r²SCAN run on Ta2Ni7 (space group C2/m) (remark: metallic, and in good metals electrons carry most of the heat) finished: Pugh ratio (K/G) = 2.58, vl = 5.60 km/s, transverse sound velocity = 2.83 km/s, mean sound speed = 3.17 km/s, Debye characteristic temperature = 415 K, κL,min = 1.2 W m⁻¹ K⁻¹
r²SCAN run on NbRu4Ti3 (space group No. 47) finished: ρλ product along the least favorable axis = 21.0 ×10⁻¹⁶ Ω m²
HSE06 run on BrLi7N2 (space group No. 65) finished: calculated VBM–CBM gap = 2.66 eV
r²SCAN run on Ba2CmReO6 (space group No. 225) finished: electric field gradient Vzz at Ba = 0.00 ×10²¹ V/m², Cm EFG Vzz = 0.00 ×10²¹ V/m², electric field gradient Vzz at Re = 0.00 ×10²¹ V/m², electric field gradient Vzz at O = 2.00 ×10²¹ V/m², EFG asymmetry parameter η at the O site = 0.00, size of the O NMR quadrupolar coupling CQ = 1.24 MHz